Relaxed structures from a DFT study of these cases:
- an O dangling bond (backed by one Si) with added F near the interface of SiO2 on the polar faces of 4H-SiC
- an O dangling bond (backed by one Si) near the interface of SiO2 on the polar faces of 4H-SiC

They can include metastable forms and reference structures, such as a clean host or a free molecule. Learned potentials proposed many of the starting structures, and made any amorphous part.

A periodic cell (C91FH7O63Si120, charge +2), relaxed in HSE06:
282
Lattice="11.0972 0 0 -0.4268 11.089 0 -0.8096 0.6209 25.9901" pbc="T T T"
C 4.061 4.641 0.522
C 3.174 7.633 0.642
C 7.971 1.056 0.745
C 4.936 1.641 0.671
C 0.966 5.297 0.727
C 6.166 6.868 0.722
C 8.282 9.038 0.725
C 10.857 0.119 0.793
C 1.889 2.393 0.782
C 10.014 3.056 0.813
C 7.033 3.895 0.799
C 9.201 6.063 0.805
C 0.193 8.299 0.823
C 5.309 9.825 0.802
C 2.324 10.572 0.78
Si 2.76 5.872 1.194
Si 3.629 2.911 1.255
Si 5.734 5.141 1.315
Si 7.033 10.339 1.292
Si 1.462 0.672 1.403
Si 6.591 2.184 1.374
Si 0.6 3.582 1.414
Si 8.735 4.321 1.416
Si 7.851 7.344 1.374
Si 4.879 8.098 1.351
Si 1.906 8.835 1.363
Si 9.982 9.514 1.403
Si 4.036 11.056 1.382
Si 9.636 1.373 1.525
Si -0.22 6.613 1.469
C 2.754 5.85 3.144
C 3.626 2.908 3.182
C 5.734 5.118 3.214
C 7.887 7.322 3.25
C 4.886 8.078 3.233
C 1.914 8.813 3.248
C 7.043 10.321 3.21
C 1.476 0.68 3.279
C 6.603 2.159 3.256
C 0.623 3.619 3.285
C 8.741 4.367 3.284
C -0.215 6.578 3.308
C 10.008 9.529 3.28
C 4.044 11.045 3.259
C 9.608 1.399 3.356
Si 2.344 4.135 3.844
Si 4.455 6.35 3.846
Si 6.175 0.442 3.883
Si 3.191 1.191 3.873
Si 0.216 1.906 3.944
Si 8.302 2.644 3.916
Si 5.313 3.398 3.864
Si 10.447 4.852 3.918
Si 7.44 5.603 3.88
Si 1.506 7.086 3.875
Si 9.585 7.818 3.913
Si 6.596 8.583 3.855
Si 3.614 9.319 3.881
Si 0.628 10.04 3.896
Si 8.731 10.765 3.921
C 4.464 6.348 5.746
C 6.603 8.572 5.75
C 6.18 0.434 5.771
C 3.195 1.184 5.768
C 0.209 1.909 5.813
C 8.303 2.646 5.794
C 5.32 3.392 5.761
C 2.345 4.134 5.753
C 10.447 4.859 5.794
C 7.45 5.604 5.769
C 1.498 7.081 5.766
C 9.593 7.815 5.786
C 3.619 9.313 5.766
C 0.634 10.041 5.781
C 8.733 10.772 5.796
Si 1.496 0.679 6.411
Si 9.59 1.414 6.412
Si 6.594 2.155 6.407
Si 3.619 2.902 6.401
Si 0.641 3.635 6.41
Si 8.735 4.37 6.403
Si 5.742 5.114 6.39
Si 2.772 5.85 6.398
Si -0.213 6.584 6.398
Si 7.879 7.332 6.389
Si 4.895 8.075 6.382
Si 1.92 8.808 6.396
Si 10.023 9.544 6.401
Si 7.024 10.29 6.404
Si 4.047 11.036 6.399
C 1.495 0.686 8.291
C 9.588 1.42 8.288
C 6.59 2.155 8.294
C 3.618 2.9 8.293
C 0.638 3.638 8.293
C 8.738 4.37 8.281
C 5.746 5.115 8.278
C 2.771 5.852 8.288
C -0.213 6.589 8.277
C 7.88 7.337 8.268
C 4.895 8.077 8.269
C 1.921 8.811 8.276
C 10.024 9.552 8.269
C 7.02 10.294 8.283
C 4.045 11.034 8.287
Si 7.881 0.927 8.92
Si 4.884 1.663 8.945
Si 1.918 2.414 8.935
Si 10.027 3.141 8.916
Si 7.028 3.878 8.904
Si 4.045 4.618 8.931
Si 1.069 5.356 8.922
Si 9.166 6.1 8.883
Si 6.169 6.846 8.897
Si 3.199 7.578 8.921
Si 0.212 8.321 8.89
Si 8.312 9.069 8.89
Si 5.316 9.797 8.925
Si 2.345 10.535 8.916
Si -0.644 11.278 8.896
C 7.884 0.93 10.811
C 1.917 2.426 10.837
C 10.026 3.139 10.818
C 7.033 3.873 10.793
C 4.051 4.62 10.834
C 1.071 5.355 10.818
C 9.164 6.101 10.765
C 6.169 6.851 10.782
C 3.201 7.582 10.822
C 0.213 8.324 10.761
C 8.314 9.082 10.765
C 5.314 9.798 10.823
C 2.341 10.538 10.797
C -0.639 11.282 10.765
C 4.873 1.659 10.858
Si 7.883 7.359 11.342
Si 1.488 0.686 11.404
Si 9.611 1.395 11.419
Si 6.589 2.148 11.435
Si 8.74 4.38 11.373
Si 5.771 5.122 11.397
Si -0.217 6.604 11.356
Si 1.91 8.821 11.417
Si 10.034 9.56 11.373
Si 7.024 10.294 11.429
Si 3.611 2.913 11.515
Si 0.626 3.64 11.469
Si 2.779 5.86 11.46
Si 4.902 8.08 11.469
Si 4.024 11.007 11.49
C 1.488 0.695 13.246
C -0.229 6.605 13.212
C 7.906 7.372 13.191
C 10.044 9.55 13.232
C 9.632 1.353 13.317
C 6.574 2.121 13.328
C 8.717 4.244 13.271
C 5.808 5.118 13.278
C 1.891 8.822 13.289
C 7.02 10.295 13.311
C 0.599 3.642 13.418
C 2.791 5.874 13.361
C 4.918 8.072 13.403
C 4.006 10.977 13.412
C 3.61 2.934 13.474
Si 8.304 2.505 13.833
Si 10.416 4.94 13.819
Si 7.521 5.681 13.751
Si 9.617 7.836 13.815
Si 4.537 6.33 13.942
Si 1.454 7.113 13.887
Si 6.653 8.571 13.942
Si 0.627 10.069 13.888
Si 8.752 10.725 13.903
Si 6.141 0.402 13.976
Si 3.157 1.154 13.985
Si 0.228 1.867 13.986
Si 5.378 3.418 13.968
Si 2.285 4.204 14.065
Si 3.553 9.225 14.054
C 8.866 5.026 14.808
H 1.237 7.144 15.328
F 8.416 2.457 15.412
O 9.551 7.935 15.436
O 0.648 10.24 15.521
O 8.744 10.481 15.525
O 6.079 0.454 15.584
O 2.917 1.039 15.598
O 0.416 1.684 15.609
O 5.594 3.66 15.578
H 8.674 4.34 15.624
O 4.801 6.168 15.553
O 7.005 8.534 15.554
O 1.976 4.492 15.657
O 3.327 8.913 15.657
Si 8.497 8.981 16.114
Si 1.472 0.58 16.238
Si 5.196 4.92 16.527
Si 2.391 5.122 17.108
O 2.411 6.735 17.072
Si 3.055 8.226 17.13
Si 6.173 0.686 17.178
O 3.876 4.547 17.366
O 7.358 1.699 17.503
O 4.81 1.376 17.733
O 6.274 5.287 17.654
O 8.744 8.895 17.674
O 4.497 8.117 17.831
O 6.01 10.313 17.823
O 1.215 11.499 17.826
O 9.981 1.42 17.968
O 2.058 9.094 18.053
O 1.519 4.568 18.343
Si 8.612 2.1 18.429
O 8.757 3.735 18.466
O 8.956 6.442 18.709
Si 5.556 9.003 18.657
Si 8.389 7.945 18.933
Si 1.472 10.324 18.936
O 6.777 8.021 19.043
Si 4.546 2.171 19.127
Si 5.893 4.991 19.248
O 2.996 2.582 19.293
O 5.486 3.44 19.343
Si 8.717 5.017 19.459
Si 1.893 3.683 19.665
H 4.846 5.878 19.747
O 0.068 10.024 19.664
O 8.157 1.517 19.878
O 4.871 9.518 20.012
O 7.244 5.153 20.118
O 0.548 2.974 20.215
O 9.053 8.578 20.247
O 2.523 10.643 20.15
O 4.985 1.135 20.278
O 9.793 4.801 20.639
Si 4.069 10.743 20.667
Si 10.084 9.681 20.808
O 2.444 4.641 20.885
Si 8.691 1.161 21.339
Si -0.497 3.57 21.309
O 9.234 10.951 21.335
O 9.593 2.428 21.813
O 1.075 6.696 21.77
O -0.24 9.01 22.07
Si 1.664 5.239 22.174
O 4.526 10.676 22.227
O 7.374 0.934 22.282
O 0.421 4.223 22.503
Si 0.211 7.639 22.753
Si 5.624 11.517 23.079
O 9.987 6.793 23.224
O 2.538 5.494 23.522
O 5.222 1.55 23.873
O 8.828 4.47 24.147
O 1.153 7.931 24.052
O 4.145 3.706 24.264
O 5.086 5.999 24.342
O 3.948 8.196 24.299
O 6.704 8.235 24.327
O 6.147 10.634 24.326
O 2.619 1.605 24.403
O 9.769 2.041 24.373
O 2.397 10.132 24.367
O 8.712 10.385 24.377
O 0.003 11.245 24.369
Si 9.598 5.88 24.475
Si 3.687 5.179 24.61
Si 4.083 2.207 24.767
Si 5.327 7.521 24.836
Si 2.447 8.572 24.769
Si 7.316 9.679 24.852
Si 1.505 11.334 24.921
Si 9.638 11.631 24.914
Si 8.798 3.126 25.076
O -0.1 5.705 25.331
O 7.446 2.149 25.373
O 8.582 6.772 25.394
H 0.996 3.025 25.678
H 6.256 4.502 25.695
H -0.639 8.87 25.719
H 4.474 10.457 25.7
